First-principles data

GeSi3 (R3m), -1.5% biaxial strain in the (0001) plane
functional: PBE
calculated minimum direct band gap: 1.230 eV

CaH₁₂O₆Cl₂ (P321)
functional: PBEsol
ΔEf: -1.31 eV/atom
experiment: formation enthalpy -2609 kJ/mol (298 K)